First-principles data

formula	space group	case	method	density of states within about 0.4 eV of the Fermi energy [states/eV per atom]
Pt3 S8 Ti1	P-3m1	bismuth substitutional on platinum (Bi_Pt) (site 1 of 2), sublattice concentration 1/12	rVV10	0.240
Hf2 Mg2 Zr1	I4/mmm	neutral magnesium vacancy defect (Vac_Mg), simulation box of 25 atoms	GGA-PBEsol	0.787